- monoclinic LaVO4 (001) grown on orthorhombic Ba2ZnAs2 (110): r2SCAN+rVV10 interfacial work of separation 0.62 J/m2, shortest interatomic distance across the interface 2.63 Å, interface dipole 1.57 eV
- cubic Bi4Ge3O12 (100) grown on monoclinic Zn3Mo2O9 (001): r2SCAN+rVV10 interfacial work of separation 0.75 J/m2, shortest interatomic distance across the interface 1.81 Å, interface dipole 0.71 eV
- RhGe in contact with InGaAs2 (110): r2SCAN with HSE06 band edges (remark: this method failed a lab check: a barrier's change between two contacts on one III–V crystal; this method failed a lab check: a barrier's change between two nitrides or other such compounds on Si or Ge) Schottky barrier to the conduction band -0.09 eV, Schottky barrier to the valence band 0.61 eV
- tetragonal TeO2 (110) grown on cubic CoSi2 (111), which rearranged: r2SCAN+rVV10 (remark: this method missed its lab check) out-of-plane high-frequency dielectric constant of the film 5.02